| formula | functional | Co-Cl distance (new bond in the first product) [Å] | Co-Cl Mayer bond order (new bond in the first product) | Hirshfeld charge on the Co in the first product [e] | Ti-C distance (new bond in the second product) [Å] | Ti-C Mayer bond order (new bond in the second product) | Hirshfeld charge on the Ti in the second product [e] |
|---|---|---|---|---|---|---|---|
| bimolecular gas-phase exchange Co(CH2CHCH2)(CO)3 + TiCl4 → CoCl(CO)3 + Ti(CH2CHCH2)Cl3 | ωB97X-D3(BJ) | 2.15 | 0.94 | 0.06 | 2.15 | 1.73 | 0.38 |